DFT results

a free-standing (010) film of 6 cation layers cut from antipolar orthorhombic (Pbca) Hf0.5Zr0.5O2 (indexed on a 10.0 × 5.2 × 5.1 Å cell, Hf and Zr in alternate planes, at +3% biaxial strain, bare) was studied in r2SCAN+rVV10 (remark: not checked against measurements; it may have no barrier to the lower form; only metastable), where its spacing between cation layers 1 and 2 (counted from the face with the higher vacuum level) equals 2.477 Å, its spacing between cation layers 2 and 3 (counted from the face with the higher vacuum level) equals 2.582 Å, its spacing between cation layers 3 and 4 (counted from the face with the higher vacuum level) equals 2.565 Å, its spacing between cation layers 4 and 5 (counted from the face with the higher vacuum level) equals 2.648 Å and its spacing between cation layers 5 and 6 (counted from the face with the higher vacuum level) equals 2.530 Å.

Within r2SCAN+rVV10, a polar o-phase (Pca21) ZrO2 (111) film with 4 layers of metal ions and vacuum on both sides (c-axis polarization, per 46 Å² cell: 1 extra OH⁻ on the positive side, 1 extra H⁺ on the negative side) (remark: not checked against measurements) is found to have a spacing between cation layers 1 and 2 (counted from the polarization's positive face) of 2.976 Å, a spacing between cation layers 2 and 3 (counted from the polarization's positive face) of 2.964 Å and a spacing between cation layers 3 and 4 (counted from the polarization's positive face) of 2.952 Å.

Within r2SCAN+rVV10, a free-standing (101) film of 10 cation layers cut from tetragonal (P42/nmc) HfO2 (indexed on a 3.6 × 3.6 × 5.2 Å cell, bare) (remark: not checked against measurements) is found to have a spacing between cation layers 1 and 2 (counted from the surface, mean of both faces) of 2.876 Å, a spacing between cation layers 2 and 3 (counted from the surface, mean of both faces) of 2.927 Å, a spacing between cation layers 3 and 4 (counted from the surface, mean of both faces) of 2.931 Å, a spacing between cation layers 4 and 5 (counted from the surface, mean of both faces) of 2.934 Å and a spacing between cation layers 5 and 6 (counted from the surface, mean of both faces) of 2.935 Å.